First-principles data

r2SCAN+SOC run on hexagonal PbTaSe₂ [P-6m2] finished: near-Fermi-level density of states (DOS, window half-width ≈ 0.4 eV) = 0.416 states/eV per atom
r2SCAN-L run on trigonal Al₄In₂N₃Sb₃ [P3m1] finished: near-Fermi-level density of states (DOS, window half-width ≈ 0.4 eV) = 0.187 states/eV per atom
r²SCAN run on trigonal NbW₃Si₂C₆ [P3m1] finished: near-Fermi-level density of states (DOS, window half-width ≈ 0.4 eV) = 0.448 states/eV per atom
r²SCAN run on monoclinic Bi₅Al₂Ga₃ [C2] finished: near-Fermi-level density of states (DOS, window half-width ≈ 0.4 eV) = 0.051 states/eV per atom, Γ-point frequency of the computational cell's topmost phonon branch = 276.9 cm⁻¹
r²SCAN run on tetragonal Ga₃Y₆In₂Si [I4mm] finished: near-Fermi-level density of states (DOS, window half-width ≈ 0.4 eV) = 0.622 states/eV per atom
r²SCAN run on monoclinic AgPd₃ [C2/m] finished: near-Fermi-level density of states (DOS, window half-width ≈ 0.4 eV) = 1.242 states/eV per atom, Γ-point frequency of the computational cell's topmost phonon branch = 212.9 cm⁻¹
PBEsol run on monoclinic Hg₄CaSr [Cm] finished: near-Fermi-level density of states (DOS, window half-width ≈ 0.4 eV) = 0.553 states/eV per atom, Γ-point frequency of the computational cell's topmost phonon branch = 166.7 cm⁻¹
r²SCAN run on cubic ZnMn₃C [Pm-3m] (remark: doubtful: two programs disagree under PBEsol) finished: near-Fermi-level density of states (DOS, window half-width ≈ 0.4 eV) = 0.398 states/eV per atom